Computed values

| Formula | Case | Method | Remark | Desorption energy of the gaseous product [eV] |
|---|---|---|---|---|
| α-quartz SiO2(0001) with a silanol number of 9.7 OH/nm² (all geminal) | etch step (*O)2SiF2 + HCl(g) + NH3(g) → (*O)SiClF2 + *OH + NH3(g) (HCl breaking the Si-O back bond, with NH3 as the proton's relay), computational cell spanning 1.44 nm² in the surface plane | HSE06-D3(BJ)//r2SCAN+rVV10 with a ωB97M-V cluster correction | not checked against measurements; a better way to the gas may need less | 0.51 |